Computed values

| formula | space group | system | method | remark | ω_max(Γ) [cm⁻¹] |
|---|---|---|---|---|---|
| Ta4RhCu | Cmmm | - | MACE-MPA-0 (machine-learned potential) | without LO-TO splitting | 132 |
| Zr3VC2N2 | #166 | - | PET-OMat-S (machine-learned potential) | not the ground state; without LO-TO splitting | 636 |
| KCoTe2 | #160 | - | r2SCAN | without LO-TO splitting | 231 |
| ordered Hg0.25Zn0.75Se0.25Te0.75 | #160 | with the lattice vectors of HgZn3STe3 | r2SCAN | without LO-TO splitting | 224 |